{"compound": "diamond cubic elemental silicon", "space_group": "No. 227", "system": "sulfur–chlorine defect pair (S_Si–Cl_i), charge 0, spin 1/2, about Cs symmetry, nucleus: S with 2 Si at 2.18 Å, part of the defect, 3.28 Å from the atom with the most spin", "method": "PBEsol on HSE06 geometries", "spin-up minus spin-down electron count in the atom's Voronoi cell [electrons]": 0.020}